Computed values

Compound, Symmetry, Functional, Result
Nb2Ba3O8, No. 12, r2SCAN, density 5.73 g/cm³; cohesive energy 6.28 eV/atom
ReErSi, No. 63, r2SCAN, density 11.66 g/cm³; energy above competing phases 100 meV/atom; states at Fermi level 0.68 per eV per atom
UTlO3, No. 221, r2SCAN, density 10.04 g/cm³; energy above competing phases -59 meV/atom; cohesive energy 5.98 eV/atom
Fe4LuGe2, No. 58, PBE, density 9.08 g/cm³; energy above competing phases -16 meV/atom; cohesive energy 4.78 eV/atom; states at Fermi level 0.76 per eV per atom